DFT results

polar Pca2₁ phase of ZrO2 with 3.12 cat.% Ga and 3.12 cat.% Nb, no applied stress, one SQS realization with cell contents Zr30GaNbO64 / hybrid DFT (HSE06) (remark: not checked against measurements) / bulk modulus (Voigt–Reuss–Hill average): 193 GPa / arithmetic mean of the Voigt and Reuss shear moduli: 102 GPa
In/Nb-substituted SrTiO3 in the perovskite structure (1 Ti-site In and 1 Ti-site Nb per 4 f.u.), lowest-energy configuration found, zero stress, space group P1, pseudocubic axes with a ≤ b ≤ c / r2SCAN+rVV10 (remark: not checked against measurements; functionals disagree on how polar it is; omits the quantum motion that keeps real SrTiO3 non-polar; includes local shifts around the defects) / average a-axis polar displacement of titanium atoms: 0.076 angstrom / site-averaged Ti polar displacement δb: 0.077 angstrom / c component of the average Ti polar displacement: 0.023 angstrom
beta-Si3N4, substitutional Hf impurity at the Si site, charge -1, spin 1/2, about Cs symmetry, nucleus: Si with 4 N at 1.67 to 1.74 Å, 3.24 Å from the atom with the most spin / r2SCAN on HSE06 geometries (remark: the isotropic part lacks core polarization) / isotropic HFCC of ²⁹Si: -13.5 MHz / ²⁹Si dipolar hyperfine coupling T (A∥ = a_iso + 2T): -1.01 MHz
Ir in No. 225, free-standing 3.11 nm thick (111) film, thickness: 14 atomic layers, adsorbate: H (ordered, top side only), coverage: 7.8 atoms/nm² / DFT (r2SCAN) (remark: this method missed its lab check on elements' work functions) / WF (avg. of top and bottom faces): 5.52 eV
reaction Al(acac)(CH3)* → Al(acac)* + CH3* on Mo(111), acac: acetylacetonate / optB88-vdW//rev-vdW-DF2 (remark: this method puts whole depositions too far uphill) / reaction energy for separately adsorbed reactants and products: 0.16 eV
Si(111) surface with each topmost Si atom bonded to one H atom, etch step (*Si)Si(OH)3 + H2O(g) + NH3(g) → *SiH + NH3(g) + Si(OH)4(g) (H2O breaking the last Si-Si back bond, with NH3 as the proton's relay; once the site has reacted with 2 H2O), 1.15 nm² surface cell / r2SCAN+rVV10 (remark: not checked against measurements) / total binding energy of the two coadsorbed reactants relative to the free molecules and surface (negative if bound): -1.08 eV
TiN (100), bare, reaction [CH3S]* + MoCl5 → Cl* + [CH3S]MoCl4 at a full inhibitor layer of methanethiol (bound by MeSH → CH3S* + ½ H2; 6.2 per nm²), supercell area 1.78 nm², p_gas = 10 Pa / transition-state theory on optB88-vdW//r2SCAN+rVV10 (remark: not checked against measurements; from a constrained structure, not a true saddle; its electronic state is in doubt; other bonds change too; the adsorbed precursor is ionized, so this holds only at about one per cell; with estimated vibrations) / log10 of the site-normalized net reaction rate in s⁻¹ at 250 °C, with competing channels neglected: 0.4 / log10 of the site-normalized net reaction rate in s⁻¹ at 400 °C, with competing channels neglected: 0.0 / log10 of the site-normalized net reaction rate in s⁻¹ at 550 °C, with competing channels neglected: -0.3
a-Al2O3 with an OH site density of 7.2 sites/nm², reaction [C6H5N]H* + Hf(NMe2)4 → [C6H5N]Hf(NMe2)3* + HNMe2 (Hf(NMe2)4 = tetrakis(dimethylamido)hafnium) at a full inhibitor layer of aniline (bound by aniline + OH* → C6H6N* + H2O; 4.5 per nm²), less one molecule per cell,, supercell area 1.11 nm², p_gas = 10 Pa / transition-state theory on optB88-vdW//r2SCAN+rVV10 (remark: not checked against measurements; one patch of a glass that a learned potential made; the slab has a lower form; with estimated vibrations) / activation energy for reaction out of the adsorbed state from the Arrhenius equation at 250 °C: 1.77 eV / log10 of the surface reaction rate constant relative to the adsorbed state, k in s⁻¹, T = 250 °C: -8.2 / log10 of the back-reaction rate constant in s⁻¹ at 250 °C: 9.7 / log10 of the reaction probability per surface collision at 250 °C: -18.7
gas-phase reaction between HfCl4 and SiF2 yielding the insertion product Hf(SiClF2)Cl3 / PBE0-D3(BJ)//ωB97X-D3(BJ) (remark: the same calculation in ωB97M-V missed its lab check on activation energies; DFT didn't confirm the whole path) / enthalpy change at 298 K from the separated reactants to the singlet activated complex of step 1 of 2: -33.4 kJ mol⁻¹
In2CuCa in No. 63, relaxed using the r2SCAN functional, a the shortest axis and b the longest / LAK / ρ₀λ product along a (constant mean free path approximation): 16.1 ×10⁻¹⁶ Ω m² / b-axis ρ₀λ figure of merit in the constant-mean-free-path approximation: 21.4 ×10⁻¹⁶ Ω m² / c-axis ρ₀λ figure of merit in the constant-mean-free-path approximation: 22.6 ×10⁻¹⁶ Ω m² / ρλ product (constant mean free path, from the direction-averaged conductivity): 19.6 ×10⁻¹⁶ Ω m²
the gas-phase dissociation LaH(NHMe)2 → LaH(NHMe) + NHMe / B2GP-PLYP-D3(BJ)//ωB97X-D3(BJ) (remark: not checked against measurements) / D_0: 3.76 eV
I adlayer on the Pt(111) surface, surface cell area 1.29 nm² / rev-vdW-DF2 / average formation energy per adsorbate at a coverage of 0.8 nm⁻², relative to gas-phase I2: -1.87 eV / average formation energy per adsorbate at a coverage of 1.6 nm⁻², relative to gas-phase I2: -1.81 eV / average formation energy per adsorbate at a coverage of 2.3 nm⁻², relative to gas-phase I2: -1.76 eV / average formation energy per adsorbate at a coverage of 3.1 nm⁻², relative to gas-phase I2: -1.70 eV / average formation energy per adsorbate at a coverage of 3.9 nm⁻², relative to gas-phase I2: -1.63 eV / average formation energy per adsorbate at a coverage of 4.7 nm⁻², relative to gas-phase I2: -1.57 eV